Calculated properties

monoclinic ZrO$_{2}$ (No. 14), fluorine on the oxygen site (F$_{\mathrm{O}}$), charge 0, spin 1/2, on the O site with 3 Zr at a mean 2.09 Å, about C1 symmetry, nucleus: Zr with 7 O at 2.07 to 2.29 Å, 3.32 Å from the atom with the most spin | PBEsol on HSE06 geometries (remark: not checked against measurements) | ⁹¹Zr quadrupole coupling constant C$_{Q}$ -20.8 MHz
ordered Hf$_{0.5}$Zr$_{0.5}$O$_{2}$ (No. 7), hafnium monovacancy (V$_{\mathrm{Hf}}$), polar orthorhombic phase, Hf and Zr in alternate (001) planes, charge -1, spin 1/2, about C1 symmetry, nucleus: Zr with 7 O at 1.98 to 2.29 Å, 4.63 Å from the atom with the most spin | r2SCAN on HSE06 geometries (remark: the state is in doubt) | ⁹¹Zr quadrupole coupling constant C$_{Q}$ 27.0 MHz | atomic spin population (Voronoi partitioning) 0.000 electrons